Simulation summary

ωB97M-V//ωB97X-D3(BJ) gives gaseous Cu(N2) (name: (dinitrogen)copper) (remark: not checked against measurements) a vertical ionisation energy (VIE) of 7.57 eV, an adiabatic ionization energy of 6.69 eV, an EA_v of 1.06 eV, an AEA of 1.13 eV and a vertical detachment energy of the anion of 1.12 eV. CCSD(T)//ωB97X-D3(BJ) predicts that gaseous Si(SH)2 (name: bis(sulfanyl)silicon) (remark: not checked against measurements) has a vertical ionisation energy (VIE) of 9.09 eV, an adiabatic ionization energy of 8.72 eV, an EA_v of 0.38 eV, an AEA of 0.72 eV and a vertical detachment energy of the anion of 1.31 eV. B2GP-PLYP-D3(BJ)//ωB97X-D3(BJ) gives gaseous AlCl3(C2H4) (name: trichloro(ethylene)aluminium) (remark: not checked against measurements) a vertical ionisation energy (VIE) of 11.10 eV, an EA_v of 0.00 eV, an AEA of 1.83 eV and a vertical detachment energy of the anion of 3.10 eV. CCSD(T)//ωB97X-D3(BJ) predicts that gaseous BMe(OH2) (name: aqua(methyl)boron) (remark: not checked against measurements) has a vertical ionisation energy (VIE) of 9.40 eV and an adiabatic ionization energy of 6.59 eV. r²SCAN-D4//ωB97X-D3(BJ) gives gaseous SiH3(CH2SiMe3) (name: (trimethylsilylmethyl)silane) (remark: not checked against measurements) a vertical ionisation energy (VIE) of 9.66 eV and an adiabatic ionization energy of 8.90 eV. r²SCAN-D4//ωB97X-D3(BJ) predicts that gaseous MnMe(CO)3 (name: tricarbonyl(methyl)manganese) (remark: not checked against measurements; a ground state's spin is unsure) has a vertical ionisation energy (VIE) of 8.58 eV and an adiabatic ionization energy of 7.95 eV. PBE0-D3(BJ)//ωB97X-D3(BJ) gives gaseous WHF3 (name: trifluorohydridotungsten) (remark: not checked against measurements) a vertical ionisation energy (VIE) of 9.08 eV, an adiabatic ionization energy of 8.61 eV and an EA_v of 0.31 eV. ωB97M-V//ωB97X-D3(BJ) gives gaseous SnCl2(AsH3) (name: (arsine)dichlorotin) (remark: not checked against measurements) a vertical ionisation energy (VIE) of 9.23 eV, an adiabatic ionization energy of 8.75 eV, an EA_v of 0.39 eV, an adiabatic EA with the anion optimized to a complex of weakly interacting fragments of 1.44 eV and an anion vertical detachment energy (anion consists of loosely bound fragments) of 1.85 eV. ωB97M-V//ωB97X-D3(BJ) predicts that gaseous BFI (name: fluoroiodoboron) (remark: not checked against measurements) has a vertical ionisation energy (VIE) of 8.62 eV, an EA_v of 1.06 eV, an AEA of 2.11 eV and a vertical detachment energy of the anion of 3.09 eV. PBE0-D3(BJ)//ωB97X-D3(BJ) predicts that gaseous Sn(CH2SiMe3)Cl3 (name: trichloro(trimethylsilylmethyl)tin) (remark: not checked against measurements) has a vertical ionisation energy (VIE) of 9.98 eV, an EA_v of 0.40 eV, an AEA of 1.79 eV and a vertical detachment energy of the anion of 3.27 eV. ωB97M-V//ωB97X-D3(BJ) gives gaseous SbHBr (name: bromohydridoantimony) (remark: not checked against measurements) a vertical ionisation energy (VIE) of 8.41 eV, an adiabatic ionization energy of 8.35 eV, an EA_v of 1.57 eV, an AEA of 1.71 eV and a vertical detachment energy of the anion of 1.76 eV. r²SCAN-D4//ωB97X-D3(BJ) predicts that gaseous BeS (name: beryllium monosulfide) (remark: not checked against measurements) has a vertical ionisation energy (VIE) of 9.19 eV, an adiabatic ionization energy of 9.04 eV, an EA_v of 2.38 eV, an AEA of 2.47 eV and a vertical detachment energy of the anion of 2.51 eV.